Simulation summary

Formula & Symmetry & Case & Functional & DOS within ~0.2 eV of E$_F$ [states/eV per atom] \\
\hline
(100)-oriented C$_3$Hf$_6$N$_2$O surface & C2/m & 6.8 Å slab & MS-B86bl & 0.217 \\
(11$\bar{2}$0)-oriented CCuNb$_2$S$_2$ surface & P3m1 & 8.3 Å slab & HSEsol & 0.234 \\